Computed values

With hybrid DFT (HSE06), we obtain for a complex of substitutional Cu on the Zn site and substitutional N on the O site in ZnO (charge -1, spin 1/2, about C3v symmetry, nucleus: Zn with 4 O at 1.95 to 1.99 Å, 3.22 Å from the atom with the most spin, mean of 6 alike) (remark: the isotropic part lacks core polarization) a principal ⁶⁷Zn hyperfine value (smallest in size) of -0.74 MHz, a principal ⁶⁷Zn hyperfine value (middle in size) of -0.99 MHz and a principal ⁶⁷Zn hyperfine value (largest in size) of -1.04 MHz.